At the LAK on r2SCAN geometries level, an O atom (bonded to 2 Ga and 1 Zn; 3.90 Å from the defect) at interstitial H (charge -1; as H on metal; nearest metals Zn at 1.7 Å, In at 1.9 Å, Zn at 2.5 Å, Ga at 2.9 Å and In at 3.2 Å) in amorphous mixed oxide of indium, gallium and zinc in the atomic proportions 5:1:3 (remark: such values missed their lab check; a learned potential made the glass; usually not the lowest form at this charge) shows a ¹⁷O C_Q of 3.17 MHz.
According to binary-encounter-Bethe (BEB) theory on G0W0 levels//ωB97X-D3(BJ), gaseous Zn(iPr)2 (name: diisopropylzinc) (remark: not checked against measurements) has an electron-impact ionisation rate coefficient for Maxwellian electrons at kT = 2 eV of 6.3e-16 m³/s, an electron-impact ionisation rate coefficient for Maxwellian electrons at kT = 3 eV of 4.6e-15 m³/s, an electron-impact ionisation rate coefficient for Maxwellian electrons at kT = 5 eV of 2.9e-14 m³/s and an electron-impact ionisation rate coefficient for Maxwellian electrons at kT = 10 eV of 1.5e-13 m³/s.
At the r2SCAN molecular dynamics level, the recoil ejection of O from the surface of initially clean Cu(111) with 1.5 O atoms added per nm² (kick along the outward normal to the O atom, which has 3 O-Cu bonds to the surface and is outermost, 0.66 nm² cell at 0 K, one trajectory after a recoil of 5.02 eV) (remark: may be off, as the trajectory didn't conserve energy well) shows a magnetization integrated over the atomic spheres of the O at 7.23 fs of 0.00 μB, a magnetization integrated over the atomic spheres of the O at 16.52 fs of 0.86 μB, a magnetization integrated over the atomic spheres of the O at 30.03 fs of 1.16 μB, a magnetization integrated over the atomic spheres of the O at 47.73 fs of 1.33 μB and a magnetization integrated over the atomic spheres of the O at 71.73 fs of 1.38 μB.
According to RPBE on r2SCAN geometries, Bi in solid solution in MoC in P6̄m2 (rich limits set by the pure elements or spontaneous vacancies, ignoring other compounds) (remark: the same calculation in r2SCAN missed its lab check; this route is in doubt) has an activation energy for Mo-vacancy-mediated diffusion at equilibrium under Mo-rich conditions, referenced to the most stable site of 7.68 eV and a Q (V_Mo mechanism, equilibrium, C-rich, from the most stable site) of 7.31 eV.
At the rev-vdW-DF2//r2SCAN+rVV10 level, the reaction HCl(g) → HCl(surface, split or whole) on GaN(101̄0) (one NH₂ per top Ga, one H per top N) after HCl adsorption of 2.0 nm⁻² (0.99 nm² cell) (remark: not checked against measurements) shows a coverage-averaged reaction energy, 0 → this coverage of -1.63 eV and an average ΔE of reaction over the coverage range from 1.0 per nm² to the present coverage of -1.74 eV.
At the harmonic transition-state theory on rev-vdW-DF2 level, the bond-breaking step that turns adsorbed SiCl₂F₂ into adsorbed SiCl₂F plus fluorine adatom on Si/Ti-terminated Ti₅Si₃(0001) (remark: this method missed its lab check on barriers; the program warned about an electronic state; the barrier may be too low, as DFT didn't follow the whole path; it probably has a faster way to split) shows a base-10 logarithm of the forward reaction rate constant in s⁻¹ at 200 °C of 10.9, a base-10 logarithm of the forward reaction rate constant in s⁻¹ at 300 °C of 11.2, a base-10 logarithm of the forward reaction rate constant in s⁻¹ at 400 °C of 11.4, a log10 of the reverse rate coefficient in s⁻¹ per surface site at 300 °C, for unit coverages of the reacting species of -1.9 and a log10 of the reactive sticking probability at 300 °C of 0.0.
At the DFT-r2SCAN level, an O atom (bonded to 3 Ga at 1.82 to 1.99 Å) in amorphous GaZnO_x (Ga/Zn = 5/1) (defect-free, quenched sample 8) (remark: such values missed their lab check; a learned potential made the glass) shows a ¹⁷O C_Q of 5.97 MHz and an EFG asymmetry parameter η of 0.11.
At the r2SCAN-D4/SMD//B3LYP-D4 level, the combined H₃PO₄ and H₃O⁺ cleavage of the Si-O bond of Si(CH₃)₃-OSi(OH)₃, a cluster model of a silylated oxide or low-k film, in water (3 further explicit waters, etchant at 1 mol/L, its parts already together, direct path with no adduct) (remark: this method missed its lab check) shows a complexation free energy at 25 °C (reactant complex minus separated reactants) of 22.0 kJ mol⁻¹ and a Gibbs energy ΔG of the post-reactive complex relative to the reactants at infinite separation (25 °C) of 13.5 kJ mol⁻¹.
According to HISS, substitutional N on the O site in amorphous Ga-Zn-O (Ga:Zn = 1:2) (at an O site originally bonded to Ga at 1.85 Å, Zn at 2.01 Å, Zn at 2.01 Å, Zn at 2.10 Å, Fermi level at the conduction band minimum, against ½N2 and ½O2) (remark: a learned potential made the glass; not checked against measurements, and a related check on crystals missed; a single hole may be bound too weakly; one site in one model; may include the glass's own relaxation) has a defect formation energy, q = 0 of 5.00 eV.
According to DFT-r2SCAN, a single interstitial Au atom in a-Al₂O₃ (charge +1, mean over cells) (remark: not checked against measurements; a learned potential made the glass; a lower path may be missing) has an activation barrier for moving 10 Å from the ground-state site of 3.26 eV.
According to rev-vdW-DF2, Al(CH₂CHCH₂) on Al-terminated NiAl(100) (remark: some starts fell apart, so it may be short-lived) has a Bader net charge Q_ads of -1.88 e, a work function change upon adsorption at one adsorbate per 1.0 nm² of -0.15 eV and a maximum harmonic vibrational wavenumber of the adsorbate of 2943 cm⁻¹.
At the DFT-PBEsol level, Co at the Σ7 symmetric tilt GB with (321) boundary plane and [1̄11] rotation axis in fcc Ir (one solute atom per 0.83 nm²) (remark: the same calculation in r2SCAN missed its lab check) shows a min E_seg vs. substitutional solute in bulk Ir (E_seg < 0: segregation favored) of -0.03 eV.
At the RPBE//rev-vdW-DF2 level, the reaction SiH3CH3* → CH3* + SiH3* on Si-terminated PtSi(011) (axes b < a < c) precovered with 17.7 Pt per nm² (1.58 nm² cell) (remark: a bond is so stretched that an adsorbate may be little more than its pieces; only an estimate, as no saddle converged) shows an activation barrier for the back reaction starting from separately adsorbed products of 1.99 eV.
According to r2SCAN+rVV10, wurtzite AlN with oxygen substituted on 6.25% of anion sites and a compensating cation-vacancy concentration of 2.08% of cation sites ((0001) film at +2% biaxial strain, Al47N45O3 cell, uniform polarization reversal through the layered hexagonal structure) has a P_s along c (ΔP/2) of 121.4 μC cm⁻², an average anion displacement relative to the cations of 1.096 Å and an anion effective charge Z_eff averaged over its displacement of -2.94 e.
According to PBEsol on r2SCAN geometries, vacancy-assisted Os migration in IrAl in Pm3̄m (on Ir's site, paired with a vacancy of Ir) (remark: the same calculation in r2SCAN missed its lab check; an upper bound) has an activation energy of diffusion at a fixed vacancy concentration of 5.72 eV.
According to optB88-vdW on rev-vdW-DF2 geometries, an ordered monolayer of C6H6O (R-OH → RO* + H*, R = phenyl, H* on a surface anion) on clean wurtzite ZnO(101̄0) slab (3.98 molecules per nm², 2 per cell) (remark: this kind of calculation missed its lab check; such changes were mostly too negative) has a ΔΦ (vacuum level shift, no band bending) of -0.12 eV.
According to DFT-r2SCAN, a Ga atom (bonded to 4 O at 1.82 to 1.90 Å) (the higher in coupling of 2 such) in amorphous mixed oxide of indium, gallium and zinc in the atomic proportions 1:4:1 (defect-free, quenched sample 7) (remark: such values missed their lab check; a learned potential made the glass) has a C_Q (e²qQ/h) of ⁷¹Ga of 12.2 MHz and an EFG asymmetry parameter η of 0.83.
According to HSE06 ΔSCF, a Ga atom (bonded to 3 N at 1.93 to 1.96 Å; 1.9 Å from the defect's centre; 4.4 Å into the GaN from the interface) (the higher in binding energy of 2 such) at an N vacancy (charge +1; 3.4 Å into the GaN from the interface) in a stack of (11̄00) GaN capped with SiO₂ (remark: atoms' shifts narrowly missed their lab check; one small model of the interface) has a defect-induced shift in the Ga 2p binding energy of the same atom of 0.51 eV.
According to TASK, Se on Si's site near the interface of pseudomorphic Si0.75Ge0.25 on Si(001) (2.1 Å into the Si0.75Ge0.25 from interface 1, at a site bonded to 4 Si) (remark: one site in one model; the same calculation in HSE06 missed its lab check) has a U_eff (q = +1) of 0.39 eV.
According to PBEsol + non-self-consistent spin-orbit coupling on rescaled r2SCAN geometries, a freestanding 1.08-nm-thick (0001)-oriented thin film of Os in P6₃/mmc (5 atomic layers, with 7.7 Cl atoms/nm² adsorbed in an ordered layer on the top face, 300 K, current along [1-100]) (remark: not checked against measurements; the adsorbed atoms are so close that they probably repel and overlap) has a ballistic electrical conductance per unit transverse length of 16.4 G₀/nm, a conductance per unit cross-section in the ballistic limit of 1.18 ×10¹⁵ S/m², an area-normalized ballistic conductance relative to bulk of 1.08, a σ/σ_bulk in the constant relaxation time approximation with τ = τ_bulk of 0.722 and a ballistic conductance normalized to the clean-film value in the same crystallographic direction of 0.785.
According to PBEsol on r2SCAN+rVV10 geometries, a rutile TiO₂ supercell (16 formula units) with 1 La and 1 Sb substituting for Ti atoms (lowest arrangement found, stress-free, space group P1, the ideal rutile cell's axes a ≤ b) (remark: not checked against measurements; the rutile cell is partly reconstructed; the rutile cell can't hold a distortion that may lower it) has a mean Z*_aa(Ti) of 5.85 e, an average Born effective charge of Ti along the b axis of 5.91 e, an average Born effective charge of Ti along the c axis of 6.97 e, a mean Z*_aa(Sb) of 5.53 e, an average Born effective charge of Sb along the b axis of 5.56 e and an average Born effective charge of Sb along the c axis of 5.84 e.
At the LAK with a full core hole on r2SCAN geometries level, an O atom (neighbours Ga at 1.89 Å (which has 5 O), Ga at 1.89 Å (5 O), In at 2.17 Å (6 O)) in amorphous InGaO_x (In/Ga = 1/1) (defect-free, quenched sample 8, 1 eV broadening, energy scale calibrated to ZnO's measured peak) (remark: not checked against measurements; a learned potential made the glass) shows a maximum cross-section σ_max of the 1st of 3 O K-edge absorption peaks of 1.12 Mb, an O K-edge absorption cross section at the 2nd of 3 peaks of 0.63 Mb and an O K-edge absorption cross section at the 3rd of 3 peaks of 0.80 Mb.
According to rev-vdW-DF2, CH₂OH on CH₂CHCH₂/Ru(0001) at a precoverage of 2.9 CH₂CHCH₂/nm² (1.02 nm² cell) has a Bader net charge Q_ads of -0.33 e, a Δφ on adsorption of -0.10 eV and a maximum harmonic vibrational wavenumber of the adsorbate of 3402 cm⁻¹.
At the PBE0-D3(BJ)/SMD//B3LYP-D4 with 12 explicit outer waters level, the aqueous [WOCl₂(OH)₂(H₂O)]⁻,H⁺/[WCl₂(OH)₃(H₂O)]⁻ couple (one e⁻) (remark: the method's mean absolute error on like measurements is 0.19 V) shows a standard potential E° vs. SHE of -0.49 V.